Simulation summary

According to LDA, the (11-20) facet of CdSrF4 (space group R-3m, no. 166) (d_slab = 4.0 Å) has a surface energy of 0.67 J/m^2.
According to r²SCAN, the (001) facet of AlAg (space group I4_1/amd, no. 141) (d_slab = 10.5 Å) (remark: doubtful) has a N(E) within ~0.2 eV of EF of 0.374 states/eV per atom.
At the LDA level, a two-dimensional (2D) nanosheet of Mo2TeS3 (space group Cm, no. 8) (2 ML) shows a calculated direct band gap of 0.684 eV.
At the GGA-PBEsol level, the (010) facet of AlIn2PSb2 (space group Cm, no. 8) (d_slab = 6.6 Å) shows an electron affinity χ of 4.73 eV.